First-principles data

Task: estimate the r2SCAN result for η-Cu<sub>2</sub>In (P6<sub>3</sub>/mmc) (at 5 GPa).
Answer: average DOS within approximately ±0.2 eV of the Fermi level 0.179 states/eV per atom

In experiments on unstrained PbSnS2 (Pnma), the optical gap is 1.05 eV.
Task: estimate the LAK result for PbSnS<sub>2</sub> (Cm) (-4.5% biaxial strain in the (010) plane).
Answer: computed bandgap energy 0.00 eV

Q: What does PBEsol give for Ge3N4 (P31c) (-1% biaxial strain in the (0001) plane)?
A: The average electron effective mass is 0.26 mₑ.

Q: What does PBEsol give for ordered Si<sub>0.5</sub>Ge<sub>2.5</sub>N<sub>4</sub> (Pm) (-1.5% biaxial strain in the (001) plane)?
A: The energy difference ΔE with respect to the unstrained lattice is 6.483 meV/atom and the average in-plane stress (tensile positive) is -5.682 GPa.

Task: estimate the MACE-MPA-0 (machine-learned potential) result for Ga3N2Sb (P3m1).
Answer: volume 17.1 A^3/atom

Q: What does PET-OMAD-S (machine-learned potential) give for Al4P3As (Amm2)?
A: The ΔH<sub>f</sub> is -0.53 eV per atom.

Task: estimate the MACE-MPA-0 (machine-learned potential) result for Ti<sub>2</sub>NiCN<sub>2</sub> (P3m1).
Answer: volume 9.3 A^3/atom

Task: estimate the PBE result for a 2D slab of SnSSe (remark: doubtful).
Answer: conduction band minimum below the vacuum level 5.36 eV

Experiment gives AlAs (F-43m) a longitudinal speed of sound of 5.7 km/s (approximate, derived from GaAs/AlAs superlattice line frequencies with elastic model, along growth axis, Raman folded acoustic phonons). Experiment gives AlAs (sphalerite, F-43m) a microindentation hardness of 5 GPa (50 g load) and a Debye temperature of 417 K.
Q: What does GFN1-xTB (tight binding) give for SC16 aluminium arsenide?
A: The empirically predicted hardness H<sub>V</sub> is 5.354 GPa, the longitudinal wave velocity of the polycrystalline aggregate is 5.118 km s⁻¹, the aggregate shear-wave velocity V<sub>S</sub> is 2.850 km s⁻¹ and the elastic-constant Debye temperature T<sub>D</sub> is 351.8 K.

In the lab, SiC (3C, F-43m) shows a formation enthalpy of -66.9 kJ/mol (300 K).
Task: estimate the LDA result for 2H-carborundum (started as wurtzite) (remark: doubtful: it includes the strain energy of another functional's geometry).
Answer: ΔH<sub>f</sub> -0.25 eV per atom

Task: estimate the HSE06 result for Pb<sub>2</sub>LaTaO<sub>6</sub> (Pmm2).
Answer: computed smallest direct gap 3.042 eV

Task: estimate the HSE06@PBE result for ZrSi2O6 (C222) (at 2 GPa).
Answer: computed smallest direct gap 7.058 eV